{"formula": "gaseous cod", "case": "name: 1,5-cyclooctadiene", "xc": "G0W0@ωB97X-D3(BJ)//ωB97X-D3(BJ)", "remark": "not checked against measurements", "ionization energy of occupied level 15, counted from the highest, degenerate levels grouped [eV]": 21.7, "ionization energy of occupied level 16, counted from the highest, degenerate levels grouped [eV]": 22.2, "ionization energy of occupied level 17, counted from the highest, degenerate levels grouped [eV]": 24.4, "ionization energy of occupied level 18, counted from the highest, degenerate levels grouped [eV]": 25.9}